- Zn3Hg2MgO6 (P3m1, No. 156): hybrid DFT (HSE06) computed direct gap E_g,dir 0.839 eV, harmonic mean of the directional hole effective masses 0.936 m_e